With GW (G0W0@PBE), we obtain for Na3OCl (Pm-3m) (on the lattice of Na3OBr) a calculated band gap Eg of 3.48 eV. With B3PW91, we obtain for GeSi₇ (Pm) (-2.4% uniaxial strain along [001]) a calculated band gap Eg of 1.16 eV. Calculations on InGa2As2Sb (P3m1) with hybrid DFT (HSE06) yield a calculated band gap Eg of 0.00 eV. With HSE06@PBE, we obtain for wurtzite BeSe (P6₃mc) (-3% biaxial strain in the (0001) plane) a calculated band gap Eg of 3.61 eV. When unstrained BeSe (adamantine, F-43m) is measured, the band gap is 4.3 eV (300 K).